Q: What does DFT-r2SCAN give for B substituting for Si at the coincidence interface of tetragonal MoSi2(110) with N-terminated TiN(111) (most stable site, one solute atom per 0.71 nm², matched at 4:9 surface cells, rotated by 0.1°, TiN strained by 0.9% and 0.6%) (remark: an idealized interface, with no sites tried inside the TiN)?
A: The closest B-N separation at the solute atom is 1.37 angstrom, the Bader charge on the B solute atom is 0.82 e and the boron solute atomic volume from Voronoi analysis is 14.1 Å3.